We ran r2SCAN+rVV10 on layered hexagonal (held flat) AlN with Be on 4.17% of the cation sites and O on 4.17% of the anion sites (stress-free, one quasi-random Al46Be2N46O2 cell) (remark: not checked against measurements) and found that its energy relative to the wurtzite-type (B4) structure is 222.9 meV per formula unit.
We ran a collision-limit estimate on r2SCAN-D4//PBE0-D3(BJ) on the gas-phase reaction Sb(OH)3 → Sb(OH)2 + OH (remark: not checked against measurements) and found that its log10 of an upper bound on the high-pressure rate constant in s⁻¹ at 200 °C is -22.8, its log10 of an upper bound on the high-pressure rate constant in s⁻¹ at 300 °C is -15.7 and its log10 of an upper bound on the high-pressure rate constant in s⁻¹ at 400 °C is -10.7.